DFT results

* Sc6Cu5Au in Cmmm: r2SCAN principal EFG component Vzz at the Au site -1.32 ×10²¹ V/m², (Vxx − Vyy)/Vzz at the Au site 0.41, absolute value of eQV_zz/h at the gold nucleus 17.5 MHz, max. NQR freq. (Au) 8.97 MHz
* triclinic gold tin arsenide AuSn4As2 in #2: r2SCAN+rVV10 principal EFG component Vzz at the Au site 5.62 ×10²¹ V/m², (Vxx − Vyy)/Vzz at the Au site 0.83, absolute value of eQV_zz/h at the gold nucleus 74.4 MHz, max. NQR freq. (Au) 41.2 MHz
* orthorhombic francium sodium mercury selenide FrNaHgSe2 in #67: r2SCAN+rVV10 principal EFG component Vzz at the Hg site -70.1 ×10²¹ V/m², (Vxx − Vyy)/Vzz at the Hg site 0.11, absolute value of eQV_zz/h at the mercury nucleus 656 MHz, max. NQR freq. (Hg) 329 MHz
* Ir2ZrIn in I4/mmm: r2SCAN principal EFG component Vzz at the Ir site 7.72 ×10²¹ V/m², (Vxx − Vyy)/Vzz at the Ir site 0.00, absolute value of eQV_zz/h at the iridium nucleus 152 MHz, max. NQR freq. (Ir) 76.2 MHz
* rhombohedral Ba-Ir-Cu compound BaIrCu2 in #160: r2SCAN principal EFG component Vzz at the Ir site 25.5 ×10²¹ V/m², (Vxx − Vyy)/Vzz at the Ir site 0.00
* rhombohedral lanthanum platinum tin boride La2Pt6SnB in #166: r2SCAN principal EFG component Vzz at the Pt site -14.0 ×10²¹ V/m², (Vxx − Vyy)/Vzz at the Pt site 0.96
* orthorhombic Y-Co-Ir compound YCoIr in #74: r2SCAN principal EFG component Vzz at the Ir site -28.7 ×10²¹ V/m², (Vxx − Vyy)/Vzz at the Ir site 0.32, absolute value of eQV_zz/h at the iridium nucleus 566 MHz, max. NQR freq. (Ir) 288 MHz
* monoclinic calcium iridium fluoride CaIrF6 in #12: r2SCAN principal EFG component Vzz at the Ir site -46.6 ×10²¹ V/m², (Vxx − Vyy)/Vzz at the Ir site 0.01
* orthorhombic Rh-Ir-In compound Rh2IrIn3 in #65: r2SCAN principal EFG component Vzz at the Ir site -1.75 ×10²¹ V/m², (Vxx − Vyy)/Vzz at the Ir site 0.47, absolute value of eQV_zz/h at the iridium nucleus 34.5 MHz, max. NQR freq. (Ir) 17.9 MHz
* orthorhombic Y-Pt-Au-In compound Y2PtAuIn4 in #38: r2SCAN principal EFG component Vzz at the Pt site 12.2 ×10²¹ V/m², (Vxx − Vyy)/Vzz at the Pt site 0.09, principal EFG component Vzz at the Au site 11.4 ×10²¹ V/m², (Vxx − Vyy)/Vzz at the Au site 0.44, absolute value of eQV_zz/h at the gold nucleus 151 MHz, max. NQR freq. (Au) 77.8 MHz
* tetragonal Ta-Au compound Ta8Au in #139: r2SCAN principal EFG component Vzz at the Au site 7.13 ×10²¹ V/m², (Vxx − Vyy)/Vzz at the Au site 0.00, absolute value of eQV_zz/h at the gold nucleus 94.4 MHz, max. NQR freq. (Au) 47.2 MHz
* tetragonal silver tetrafluoroaurate (AgAuF4) in #140: r2SCAN principal EFG component Vzz at the Ag site 0.56 ×10²¹ V/m², principal EFG component Vzz at the Au site -20.3 ×10²¹ V/m², (Vxx − Vyy)/Vzz at the Au site 0.04, absolute value of eQV_zz/h at the gold nucleus 268 MHz, max. NQR freq. (Au) 134 MHz
* rhombohedral Ce-Ir-Cu compound Ce2Ir3Cu in #166: r2SCAN principal EFG component Vzz at the Ir site 28.4 ×10²¹ V/m², (Vxx − Vyy)/Vzz at the Ir site 0.75, absolute value of eQV_zz/h at the iridium nucleus 560 MHz, max. NQR freq. (Ir) 306 MHz
* tetragonal Mg-Pt-Ga compound MgPt2Ga in #139: r2SCAN principal EFG component Vzz at the Pt site 15.5 ×10²¹ V/m², (Vxx − Vyy)/Vzz at the Pt site 0.00
* hexagonal Ca-Pt-Al-Sn compound Ca3PtAl3Sn2 in #189: r2SCAN principal EFG component Vzz at the Pt site -3.04 ×10²¹ V/m², (Vxx − Vyy)/Vzz at the Pt site 0.00
* filled skutterudite As12NdOs4: r2SCAN principal EFG component Vzz at the Os site 15.2 ×10²¹ V/m², (Vxx − Vyy)/Vzz at the Os site 0.00, absolute value of eQV_zz/h at the osmium nucleus 317 MHz, max. NQR freq. (Os) 158 MHz
* orthorhombic Sc-Pt-Ag compound Sc3PtAg2 in #65: r2SCAN principal EFG component Vzz at the Pt site 3.76 ×10²¹ V/m², (Vxx − Vyy)/Vzz at the Pt site 0.00
* tetragonal calcium nickel iridium germanide Ca2Ni3IrGe4 in #115: r2SCAN principal EFG component Vzz at the Ir site -0.58 ×10²¹ V/m², (Vxx − Vyy)/Vzz at the Ir site 0.00
* orthorhombic Mg-Ir-Al compound MgIr2Al3 in #65: r2SCAN principal EFG component Vzz at the Ir site -19.1 ×10²¹ V/m², (Vxx − Vyy)/Vzz at the Ir site 0.24
* Y2Sc6Zr in P6/mmm: r2SCAN principal EFG component Vzz at the Y site 6.90 ×10²¹ V/m², (Vxx − Vyy)/Vzz at the Y site 0.48, principal EFG component Vzz at the Sc site 2.06 ×10²¹ V/m², (Vxx − Vyy)/Vzz at the Sc site 0.24, absolute value of eQV_zz/h at the scandium nucleus 10.9 MHz, max. NQR freq. (Sc) 2.33 MHz
* rhombohedral thorium osmium hydride ThOsH6 in #166: r2SCAN principal EFG component Vzz at the Os site -2.50 ×10²¹ V/m², (Vxx − Vyy)/Vzz at the Os site 0.00
* orthorhombic IIrS in #59: r2SCAN+rVV10 principal EFG component Vzz at the Ir site 5.16 ×10²¹ V/m², (Vxx − Vyy)/Vzz at the Ir site 0.45, absolute value of eQV_zz/h at the iridium nucleus 102 MHz, max. NQR freq. (Ir) 52.6 MHz
* monoclinic Ca-Pt-Ag compound Ca8PtAg2 in #8: r2SCAN principal EFG component Vzz at the Pt site 5.30 ×10²¹ V/m², (Vxx − Vyy)/Vzz at the Pt site 0.03
* Ca2Pt2Sb in C2/c: r2SCAN principal EFG component Vzz at the Pt site 35.6 ×10²¹ V/m², (Vxx − Vyy)/Vzz at the Pt site 0.58